r2SCAN+rVV10 gives S adsorbed on clean Cu(100), coverage 1.0 nm⁻² (simulation cell with a 1.01 nm² cross-section parallel to the surface) (remark: from a provisional projection) a mean S-Cu ICOHP (added S bonded to 4 Cu) of -1.93 eV and a mean S-Cu bond order ICOBI (added S bonded to 4 Cu) of 0.27.